DFT results

Formula  Space group  Method  Result
AuO  P42/mmc  BEEF-vdW  density of states within about 0.2 eV of the Fermi level 0.396 states/eV per atom; mean Fermi velocity 3.954 10⁵ m/s; Drude plasma energy (mean over directions) 3.295 eV; Drude plasma energy (in the basal plane) 3.195 eV; Drude plasma energy (along c) 3.488 eV; resistivity times mean free path, ρλ (mean over directions) 19.33 10⁻¹⁶ Ω m²
VNi2Ga  P4/mmm  MS0  density of states within about 0.2 eV of the Fermi level 0.910 states/eV per atom; mean Fermi velocity 3.116 10⁵ m/s